DFT results

Q: What does DFT-r2SCAN give for an O atom (bonded to 1 In, 1 Ga and 1 Zn; 3.04 Å from the defect) at an O vacancy (charge 0; the missing O was bonded to 2 Ga and 2 Zn; nearest metals Ga at 1.5 Å, Ga at 1.6 Å, Zn at 2.5 Å, Zn at 3.3 Å and Zn at 3.6 Å) in reduced-density amorphous InGaZnO4 (ρ = 5.24 g cm⁻³) (remark: such values missed their lab check; a learned potential made the glass)?
A: The ¹⁷O C_Q is -4.42 MHz and the EFG tensor asymmetry is 0.88.